Calculated properties

Compound; Symmetry; System; experiment; Theory; Remark; Result
Ga2ScN3; Cm; -; -; PBE; -; me* 0.21 m₀
LiHg3; P6_3/mmc; Ni at the Li position (Ni_Li), 1 out of 6; -; LDA; -; electronic density of states near the Fermi level (within about 0.4 eV) 0.311 states/eV per atom
cubic BaZrO3; Pm-3m; neutral Ba interstitial (Ba_i), 40 atoms/cell; -; PBEsol; -; greatest distance moved by any host atom 0.640 Å
Zn3Al2S6; R3; Cl substituting for S (site 3 of 4), 1 in 18; -; PBEsol; doubtful; "net μ_spin per cell 0.223 μB; largest atomic spin magnetic moment 0.015 μB"
RuNi; R-3m; (10-10) surface, 4.5 Å film; -; MACE-MPA-0 (machine-learned potential); -; surface energy 2.24 J/m2
NaLi2Bi3S6; C2/m; -; -; PBE; doubtful; hole effective mass mh* harmonically averaged over directions 1.397 m₀
FePSe3; R-3; -; FePSe3 (rhombohedral, R-3): optical gap 1.3 eV; r2SCAN+rVV10; doubtful: it relaxed to a cell whose proportions differ from the given one's by over 8%; calculated band gap 0.57 eV
CoFe; -; (010) film, about 10 Å thick ({110} on the underlying cubic axes); -; LDA; -; calculated band gap 0.00 eV